r2SCAN+U predicts that Fe7Si4O16 (space group P2_1/c) has an E_f(V_O) at the surface of 4.41 eV. r²SCAN gives Sr5Ta4O15 (space group P-3m1) an E_f(V_O) at the surface of 6.08 eV. r2SCAN+U with 6 eV on Ni gives Ni2GeO4 (space group Fd-3m) (element: O, u: Ni 6) an E_f(V_O) at the surface of 2.38 eV. r2SCAN+U gives BaMn2V2O8 (space group I4_1/acd) an E_f(V_O) at the surface of 4.25 eV. r2SCAN+U predicts that CaGeVO4 (space group Pnma) has an E_f(V_O) at the surface of 4.78 eV. r2SCAN+U predicts that Ca2V2O7 (space group C2/m) has an E_f(V_O) at the surface of 4.66 eV. r2SCAN+U predicts that SrV8O18 (space group P2/c) has an E_f(V_O) at the surface of 3.20 eV. r²SCAN predicts that TiSnO4 (space group P-42_1m) (element: O) has an E_f(V_O) at the surface of 2.51 eV. r²SCAN gives Ca2BeSi2O7 (space group P-421m) an E_f(V_O) at the surface of 5.34 eV. r2SCAN+U predicts that monoclinic NaNiO2 has an E_f(V_O) at the surface of 2.56 eV. r²SCAN gives Ruddlesden-Popper Ba2ZrO4 (space group I4/mmm) an E_f(V_O) at the surface of 5.89 eV. r2SCAN+U predicts that pyrochlore Lu2V2O7 (space group Fd-3m) (element: O, face: (1 0 0)) has an E_f(V_O) at the surface of 3.43 eV.